| Formula | Symmetry | System | Functional | Result |
|---|---|---|---|---|
| Al₂CS | R3̄m | -1% uniaxial strain along [1-100] | SevenNet-l3i5 (machine-learned potential) | total energy per atom referenced to zero strain 0.806 meV/atom; applied uniaxial stress (σ > 0 for tension) -2.091 GPa |
| theta-Al₂O₃ | - | +1.6% biaxial strain in the (001) plane | GGA-PBEsol | total energy per atom referenced to zero strain 5.766 meV/atom; average in-plane stress (tensile positive) 6.135 GPa |